[GGA-PBEsol] Mg₁₂AuIn₃ intermetallic in P4/mmm, tetragonal: DOS near E_F (about ±0.4 eV) = 0.427 states/eV per atom
[HSE] Sr₂Pd₂In₃ intermetallic in C2/m, monoclinic: DOS near E_F (about ±0.4 eV) = 0.431 states/eV per atom
[r²SCAN+SOC] Y3NpH8 in Pm-3m (remark: not the ground state): DOS near E_F (about ±0.4 eV) = 0.336 states/eV per atom, largest single-site spin moment (m_max) = 3.436 μB, largest magnitude of the atomic orbital moment μ_L = 1.465 μB
[r²SCAN+SOC] ordered Ta₀.₅Nb₀.₅C in P6̄m2, hexagonal, B atom occupying a C lattice site (B_C) (next to 3 Nb and 2 Ta), 1 of 16 replaced (remark: doubtful): DOS near E_F (about ±0.4 eV) = 0.359 states/eV per atom
[GGA-PBEsol] MnCo₂Ge (manganese cobalt germanide) in P4/mmm, tetragonal, neutral Mn vacancy (V_Mn), 32-atom simulation cell: DOS near E_F (about ±0.4 eV) = 0.628 states/eV per atom, spin polarisation in the vicinity of the Fermi level = 39.84 %, total magnetic moment per cell = 33.04 μB, largest single-site spin moment (m_max) = 2.903 μB
[r²SCAN] TiPd2Au4 in C2/m, W substituting for Ti, 1 in 4: DOS near E_F (about ±0.4 eV) = 0.429 states/eV per atom
[r²SCAN] Sc₄Cu₂GaAl intermetallic in R3̄m, rhombohedral: DOS near E_F (about ±0.4 eV) = 0.630 states/eV per atom
[DFT-LDA] Hf3ZrCr2Mn6 in R3m: DOS near E_F (about ±0.4 eV) = 1.192 states/eV per atom, spin polarisation in the vicinity of the Fermi level = 11.30 %, largest single-site spin moment (m_max) = 0.576 μB
[MS-B86bl] Zr₃TaCr₈ intermetallic in Cm, monoclinic: DOS near E_F (about ±0.4 eV) = 0.724 states/eV per atom
[rVV10] Hf₂ZrTiSe₈ (hafnium zirconium titanium selenide) in P2/m, monoclinic: DOS near E_F (about ±0.4 eV) = 0.216 states/eV per atom
[DFT-LDA] HfMoPt₄Si₆ (hafnium molybdenum platinum silicide) in Pm, monoclinic, neutral interstitial O atom (Oᵢ), 24-atom simulation cell: DOS near E_F (about ±0.4 eV) = 0.245 states/eV per atom
[r²SCAN] Sc₈C₃O in R3̄m, rhombohedral, Mo atom occupying a Sc lattice site (Mo_Sc) (next to 3 C), 1 of 16 replaced: DOS near E_F (about ±0.4 eV) = 0.607 states/eV per atom
[GGA-PBEsol] zeta-Sn₃Cu₁₀ in P6₃/m, hexagonal, Ag atom occupying a Cu lattice site (Ag_Cu) (site 1 of 4), 1 of 20 replaced: DOS near E_F (about ±0.4 eV) = 0.229 states/eV per atom
[GGA-PBEsol] BaAgAlH6 in F-43m, neutral Ag vacancy, 36-atom cell: DOS near E_F (about ±0.4 eV) = 0.098 states/eV per atom
[r²SCAN] Ta₁₂FeOsRu₂ intermetallic in Cm, monoclinic: DOS near E_F (about ±0.4 eV) = 0.585 states/eV per atom, energy of mixing ΔE_mix (reference states: Ta₆FeRu and Ta₆OsRu, both in space group C2/m) = 0.657 meV/atom
[HSE] Ni₈N (nickel nitride) in Fm3̄m, cubic (remark: doubtful: the cells may be in different spin or electronic states, so their differences needn't come from the stated change): DOS near E_F (about ±0.4 eV) = 0.407 states/eV per atom, spin polarisation in the vicinity of the Fermi level = -68.88 %, largest single-site spin moment (m_max) = 0.801 μB